Ga3AlN2Sb2 (Cmm2, #35)
functional: LAK
DOS within ~0.2 eV of EF: 0.250 states/eV per atom

La2MnFeO6 (R-3, #148)
functional: GGA-PBEsol
remark: not the ground state
DOS within ~0.2 eV of EF: 0.315 states/eV per atom
spin polarization near EF: -99.86 %
largest local magnetic moment (spin contribution): 3.578 μ_B

hexagonal close-packed lithium, +5.4% shear strain between [11-20] and [1-100]
functional: RPBE
DOS within ~0.2 eV of EF: 0.486 states/eV per atom
Fermi-surface average of vF: 7.733 10⁵ m/s
E_strained − E_unstrained: 1.451 meV atom⁻¹
τ_shear: 0.353 GPa

GeSb2S4 (R-3m, #166), +0.5% biaxial strain in the (0001) plane
functional: rVV10
DOS within ~0.2 eV of EF: 0.442 states/eV per atom
E_strained − E_unstrained: 0.389 meV atom⁻¹
avg. in-plane stress (+ = tension): 0.538 GPa

GeSn2C2 (Imm2, #44)
functional: GGA-PBE
DOS within ~0.2 eV of EF: 0.346 states/eV per atom

W (Im-3m)
functional: LDA
DOS within ~0.2 eV of EF: 0.475 states/eV per atom
Fermi-surface average of vF: 8.426 10⁵ m/s
Hill-averaged shear modulus GH: 160.8 GPa
VRH Young's modulus: 416.4 GPa
elastic stiffness coefficient c11: 570.0 GPa
elastic stiffness coefficient c12: 220.9 GPa
measured: shear modulus 160 GPa (298 K, annealed), Young's modulus 410 GPa (wire), C11 512.6 GPa (single crystal, 293 K, ultrasonic), C12 204.5 GPa (single crystal, 300 K, adiabatic)

MoSn2S2Se4 (P-3m1), at 4.5 GPa
functional: LDA
remark: doubtful
DOS within ~0.2 eV of EF: 0.209 states/eV per atom

ordered SnS1.5Te0.5 (P3m1, #156), on the lattice of Mo2S3Te
functional: r2SCAN+rVV10
DOS within ~0.2 eV of EF: 0.248 states/eV per atom

TaNbW2Mo2 (Amm2, #38), +1% uniaxial strain along [010]
functional: GGA-PBE
DOS within ~0.2 eV of EF: 0.491 states/eV per atom

Ti2Ir3Pt3B2 (P4mm, #99), at 12 GPa
functional: PBE+rVV10L
DOS within ~0.2 eV of EF: 0.512 states/eV per atom

NbMoCN (P3m1, #156), +2% uniaxial strain along [1-100]
functional: LDA
DOS within ~0.2 eV of EF: 0.295 states/eV per atom

Li2I3 (R-3c, #167)
functional: r²SCAN
DOS within ~0.2 eV of EF: 0.952 states/eV per atom

ScBN2 (P-6m2, #187), on the lattice of AlBN2
functional: GGA-PBE
DOS within ~0.2 eV of EF: 0.385 states/eV per atom
Fermi-surface average of vF: 2.534 10⁵ m/s

holmium diboride (P6/mmm, #191), +1% biaxial strain in the (0001) plane
functional: PBE+U
remark: doubtful
DOS within ~0.2 eV of EF: 0.315 states/eV per atom
spin polarization near EF: -1.56 %

Hf2Ge (I4/mcm, #140), +1.5% biaxial strain in the (100) plane
functional: GGA-PBE
DOS within ~0.2 eV of EF: 0.411 states/eV per atom
E_strained − E_unstrained: 7.485 meV atom⁻¹
avg. in-plane stress (+ = tension): 3.848 GPa

4H-silver, -1.2% biaxial strain in the (0001) plane
functional: LDA
DOS within ~0.2 eV of EF: 0.272 states/eV per atom
Fermi-surface average of vF: 13.64 10⁵ m/s

Pb2PH (P3m1)
functional: LDA
DOS within ~0.2 eV of EF: 0.262 states/eV per atom
Fermi-surface average of vF: 6.208 10⁵ m/s

TaSiC2 (R3m)
functional: GGA-PBEsol
DOS within ~0.2 eV of EF: 0.385 states/eV per atom
Fermi-surface average of vF: 3.719 10⁵ m/s
intraband plasma frequency ωp (isotropic average): 3.835 eV
basal-plane Drude plasma energy ħω_p: 3.804 eV
intraband plasma frequency ωp (E ∥ c): 3.896 eV
direction-averaged resistivity scaling figure of merit (ρ0λ): 14.96 10⁻¹⁶ Ω m²

Ta2Ag (P-3m1, #164), on the lattice of Mo2Ag
functional: LDA
DOS within ~0.2 eV of EF: 0.904 states/eV per atom
Fermi-surface average of vF: 3.722 10⁵ m/s

Ti2VCu3 (P3m1, #156), at 6 GPa
functional: AM05
DOS within ~0.2 eV of EF: 0.876 states/eV per atom

RuRhAl2 (Fm-3m, #225), on the lattice of RuCoAl2
functional: GGA-PBEsol
DOS within ~0.2 eV of EF: 0.270 states/eV per atom
Fermi-surface average of vF: 8.317 10⁵ m/s

Cu2NiSn (Pm, #6), +0.5% uniaxial strain along [100]
functional: GGA-PBEsol
DOS within ~0.2 eV of EF: 0.445 states/eV per atom
E_strained − E_unstrained: 0.093 meV atom⁻¹
longitudinal stress in uniaxial tension (+) or compression (−): 0.556 GPa

Cu2PBr (R3m, #160)
functional: LDA
DOS within ~0.2 eV of EF: 0.511 states/eV per atom
Fermi-surface average of vF: 4.356 10⁵ m/s

ZrCr2MoN4 (P3m1, #156)
functional: GGA-PBEsol
remark: not the ground state
DOS within ~0.2 eV of EF: 0.641 states/eV per atom
spin polarization near EF: 24.11 %
largest local magnetic moment (spin contribution): 1.667 μ_B